1. ScGeTe3 (R-3), start: r²SCAN, carriers: electrons: G0W0 from r2SCAN (remark: or more) m_e* (G0W0, heaviest direction) 50 m_e